Computed values

With SevenNet-l3i5 (machine-learned potential), we obtain for La2ScGaO6 (Fm-3m) (remark: without LO-TO splitting) a top zone-centre optical mode of 785 cm-1.

Calculations on WSnO5 (#6) with PBE yield an electron effective mass m* of 0.58 m_e.

Calculations on Ir3Mn (#63) ((001) in-plane biaxial strain of -1%) with PET-OMat-S (machine-learned potential) yield a strain energy of 4.438 meV/atom and an average in-plane stress (tensile positive) of -5.405 GPa.

Calculations on cubic calcium fluoride (uniaxially strained by +2% along [001]) with revPBE+D3(BJ) yield a strain energy of 2.465 meV/atom and a uniaxial tensile stress (negative in compression) of 2.662 GPa.

With HSE06, we obtain for ordered SnS0.5Se0.5 (#14) a theoretical E_gap of 1.03 eV.

Calculations on Mn2NiPd (Pmmm) (on the lattice of Mn2PtPd) with LDA (VWN) yield a near-Fermi-level density of states (DOS, window half-width ≈ 0.4 eV) of 0.706 states/eV per atom and a maximum atom-resolved spin moment of 3.568 μ_B.

With PBE, we obtain for Pb5C4Ge (#160) a formation energy per atom of 1.29 eV per atom.

With PET-OMat-S (machine-learned potential), we obtain for PtCoFe2 (#71) (remark: without LO-TO splitting) a top zone-centre optical mode of 257 cm-1.

With TPSS, we obtain for Pb2InAgLi4 (#166) (remark: doubtful: it includes the strain energy of another functional's geometry) a formation energy per atom of -0.22 eV per atom.

Calculations on A15 Mo3Ga (Pm-3n) (+2.25% biaxial strain in the (001) plane, other dimensions held) with PW91 yield a near-Fermi-level density of states (DOS, window half-width ≈ 0.2 eV) of 0.493 states/eV per atom.

Calculations on GeSn2N4 (#11) with PET-MAD-S 1.6 (machine-learned potential) yield a polycrystalline shear modulus in the Voigt-Reuss-Hill approximation of 42.51 GPa, an E_Hill of 115.6 GPa, a Hill-averaged Poisson ratio of 0.360, an empirically estimated Vickers hardness of 6.419 GPa, a polycrystalline longitudinal sound velocity of 5.848 km/s and a transverse sound velocity vt of the polycrystalline aggregate of 2.733 km/s.

Calculations on BaPbZr2O6 (Cm) (-2.25% biaxial strain in the (100) plane) with HSE06@PBE yield a theoretical E_gap of 5.26 eV.

Calculations on Cd6S3SeTe2 (#156) (uniaxially strained by -1.5% along [11-20]) with PBEsol yield a volume per atom of 28.2 Å³ per atom.

Calculations on InB3N4 (#44) with PBE+D3(BJ) yield a crystal density of 3.699 g cm⁻³, an average nearest-neighbor distance of 1.526 Å, a cell length a of 2.688 Å, a cell parameter along the b axis of 13.28 Å, a c-axis lattice parameter of 5.113 Å and a ⟨d⟩ from the In site to its 3 NNs of 1.885 Å.

Calculations on NbTa2N3 (#155) ((10-10) in-plane biaxial strain of -1.6%) with r2SCAN (remark: without LO-TO splitting) yield a top zone-centre optical mode of 611 cm-1.

With rev-vdW-DF2, we obtain for InBN2 (P-6m2) a crystal density of 4.186 g cm⁻³, an average nearest-neighbor distance of 1.872 Å, a cell length a of 3.242 Å and a ⟨d⟩ from the In site to its 3 NNs of 1.872 Å.

With r2SCAN+SOC, we obtain for ReO3-type tungsten trioxide a polycrystalline shear modulus in the Voigt-Reuss-Hill approximation of 137.9 GPa, an E_Hill of 350.7 GPa, an elastic constant C11 of 667.6 GPa, an elastic constant C12 of 50.75 GPa and an elastic constant C44 of 74.89 GPa.

Calculations on SnTiPb2O6 (#107) ((001) in-plane biaxial strain of -0.8%) with PBEsol yield an electron effective mass m* of 0.32 m_e.

With optB88-vdW, we obtain for ordered PbS0.375Se0.625 (#6) ((001) in-plane biaxial strain of -1.6%) (remark: doubtful) an electron effective mass m* of 0.19 m_e.

With PBEsol, we obtain for Al4Ga4N7P (#8) a cell length a of 21.76 Å, a cell parameter along the b axis of 3.227 Å, a c-axis lattice parameter of 5.603 Å, a crystal density of 4.503 g cm⁻³, an average nearest-neighbor distance of 1.927 Å and a β (conventional cell) of 104.7 deg.

In experiments on unstrained C (diamond, Fd-3m), the band gap is 5.4 eV (300 K). Calculations on carbon (C) (#227) ((001) in-plane biaxial strain of +2%) with GW (G₀W₀@PBE) yield a theoretical E_gap of 4.81 eV.

Calculations on Mo2TaSi6 (#21) with PET-OMat-S (machine-learned potential) yield a polycrystalline shear modulus in the Voigt-Reuss-Hill approximation of 132.5 GPa and an E_Hill of 323.9 GPa.

With PBE, we obtain for ordered Ge0.5Si0.5O2 (#65) (shear strain of +1.5% between the [010] and [100] directions) a strain energy of 0.504 meV/atom and a τ of 1.235 GPa.

Calculations on AlIn3Sc2N6 (#25) (external pressure of 4 GPa) with PBEsol yield an electron effective mass m* of 0.15 m_e.

Calculations on ordered Hf0.5Ti0.5GeSi (#22) with r2SCAN yield a formation energy per atom of -0.42 eV per atom.

Calculations on NbZrN2 (#156) with PBE yield a formation energy per atom of -1.38 eV per atom.

Calculations on ordered Hf0.5Zr0.5O2 (#31) (external pressure of 2 GPa) with PBE yield a volume per atom of 12.8 Å³ per atom.

Calculations on Ni4Nb (#87) with PBEsol yield a near-Fermi-level density of states (DOS, window half-width ≈ 0.2 eV) of 1.093 states/eV per atom, a polycrystalline shear modulus in the Voigt-Reuss-Hill approximation of 80.91 GPa, an E_Hill of 217.2 GPa, an elastic constant C11 of 316.4 GPa, an elastic constant C12 of 174.5 GPa and an elastic constant C13 of 196.9 GPa.

With PBE, we obtain for Ta2Ru3Co3 (Pmmm) a volume per atom of 13.5 Å³ per atom.

Calculations on ordered NaCl0.75Br0.25 (#123) with PW91 yield a directionally averaged hole effective mass (harmonic mean) of 0.874 m_e.

Calculations on VHfN2 (#44) (same cell size and shape as NbVN2) with PBE yield a near-Fermi-level density of states (DOS, window half-width ≈ 0.2 eV) of 0.548 states/eV per atom, a Fermi-surface average of vF of 2.178 10⁵ m/s, a spin polarization ratio near the Fermi energy of -12.48 % and a maximum atom-resolved spin moment of 0.352 μ_B.

With PBEsol, we obtain for Zr5CN4 (#12) ((100) in-plane biaxial strain of +3%) a volume per atom of 12.5 Å³ per atom.